Calculated properties

According to r2SCAN, an O atom (bonded to 2 In and 2 Zn; 2.63 Å from the defect) at interstitial H (charge +1; as a hydroxyl; nearest metals Zn at 2.4 Å, Zn at 2.4 Å, In at 2.7 Å, In at 2.7 Å and In at 2.7 Å) in underdense amorphous InGaZnO$_{4}$ of density 5.24 g/cm³ (remark: such values missed their lab check; a learned potential made the glass) has a quadrupole coupling C_Q of ¹⁷O of -1.29 MHz and a field-gradient asymmetry η of 0.17.